First-principles data

Task: estimate the DFT-PBEsol result for the band of the C-C stretch of CH bonded to two C and Hf (the lower in wavenumber of 2 such; one mode per cell) at the reacting site after the step O-H* + O-Hf(C5H5)(NMe2)2* → (O)2Hf(C5H5)(NMe2)* + HNMe2 (earlier: HfCp(NMe2)3 binds at O-H and loses NMe2 as HNMe2) on amorphous SiO₂ surface with 4.1 OH groups per nm² (1.5 nm² per periodic cell) (remark: not checked against measurements; one small patch, and a learned potential made the glass; the product may have lower forms; rough, from few k-points).
Answer: in-plane infrared intensity Ix + Iy per cell 1.5 km/mol

Task: estimate the rev-vdW-DF2 result for the band of the Ge-Cl stretch of Cl bonded to Ge (one mode per cell) at the reacting site before the step Cl* + H* → HCl(g) (at two top atoms that face each other across a trough (Ge-Cl and Ge-H)) on (110)-oriented silicon with hydrogen surface termination outside the reaction site (1.3 nm² per periodic cell) (remark: not checked against measurements).
Answer: out-of-plane IR intensity per cell 9.6 km/mol